DFT results

- CI₂Y₂ [P3̄m1, no. 164], neutral Va(C), 45-atom cell, chemical potentials of the pure elements: PET-OMat-S+D3(BJ) (machine-learned potential) ΔEf 1.23 eV
- Al₄As₂GaSb₃(0 1 0) surface [Cm, no. 8], t_film = 4.2 Å: LDA IP 5.34 eV
- Mn [I4̄3m, no. 217], Ga(Mn) (site 4 of 4), site fraction 1/29: MACE-MPA-0 (machine-learned potential) energy of substitution -0.05 eV
- Na2ScAgCl6 [R3], neutral Cl interstitial, 30-atom cell: HSE06 calculated largest spacing between adjacent energy levels near the Fermi level 3.310 eV, calculated HOMO-LUMO gap 1.006 eV, total spin moment per cell 1 μB, largest local magnetic moment (spin contribution) 0.305 μB
- C₂Co₄FeRuSc₂ [I4/mmm, no. 139]: LAK calculated band gap 0.00 eV
- Mo₃NbS₇Se [Cm, no. 8], neutral Va(Mo) (next to 5 S and 1 Se), 24-atom cell, chemical potentials of the pure elements: HSE06+D3(BJ) (remark: doubtful: it includes the strain energy of another functional's geometry) ΔEf 6.74 eV
- CHf₂N₇Zr₆ [P1̄, no. 2], Ti(Zr) (site 3 of 3), site fraction 1/12: HSE06 D(E) averaged from about 0.4 eV below to about 0.4 eV above EF 0.269 states/eV per atom
- Au3Ag7 [C2/m]: LDA (remark: doubtful: it includes the strain energy of another functional's geometry) E_form -0.02 eV/atom
- ordered Cd₀.₈Zn₀.₂S [R3m, no. 160]: mBEEF calculated Eg (direct) 1.934 eV
- BeZn7Te8 [Amm2]: HSE06 E_form -0.60 eV/atom
- CrCsSe₂ [R3̄m, no. 166], neutral Va(Cs), 52-atom cell, chemical potentials of the pure elements: r²SCAN ΔEf 1.86 eV
- SiO2 [P1]: TASK median energy of optical transitions 16.81 eV
- C₂LiLuO₆ [R3̄, no. 148], Cd(Lu), site fraction 1/4: HSE06 calculated largest spacing between adjacent energy levels near the Fermi level 5.944 eV, calculated HOMO-LUMO gap 0.000 eV, total spin moment per cell 1 μB, largest local magnetic moment (spin contribution) 0.088 μB
- ordered In₀.₂Ga₀.₈P(112̄0) surface [R3m, no. 160], t_film = 5.9 Å: HSE06 electron affinity 4.69 eV
- HfNb2VN4 [P3m1], neutral Nb-on-V antisite, 32-atom cell: PBEsol D(E) averaged from about 0.4 eV below to about 0.4 eV above EF 0.294 states/eV per atom
- Al₇Au₂Y₃ [R3̄m, no. 166]: MACE-MPA-0 (machine-learned potential) VRH shear modulus G 46.21 GPa, Young's modulus (Voigt–Reuss–Hill average) 118.1 GPa, c11 144.8 GPa, c12 52.22 GPa, c13 60.66 GPa, c33 162.7 GPa
- GaO₅SrW [C2/c, no. 15], Nb(W), site fraction 1/4: v2-sregTM D(E) averaged from about 0.4 eV below to about 0.4 eV above EF 0.298 states/eV per atom
- Mo₂S₂SeTe [Pm, no. 6]: r²SCAN (remark: doubtful: it includes the strain energy of another functional's geometry) E_form -0.74 eV/atom
- In₂Te₃ [C2/m, no. 12], two-dimensional structure, 1L: r2SCAN+D3(BJ) electron affinity 4.02 eV
- Cu₃MoTe₄ [P4̄3m, no. 215], neutral Cuᵢ, 32-atom cell, chemical potentials of the pure elements: PBEsol ΔEf 0.53 eV
- AlGa₂In₄O₁₂Sc [P1, no. 1]: r²SCAN atomic volume 12.1 Å³/atom
- chalcopyrite MgSb₂Sn, Cu(Mg), site fraction 1/10: optB86b-vdW calculated largest spacing between adjacent energy levels near the Fermi level 0.215 eV, calculated HOMO-LUMO gap 0.000 eV
- HfZr3S6 [C2/m], Te substituting for S (site 2 of 2), 1 in 18: PBEsol energy of substitution 1.75 eV
- FeO₅PZn [P1̄, no. 2], As(P), site fraction 1/4: r²SCAN energy of substitution 3.89 eV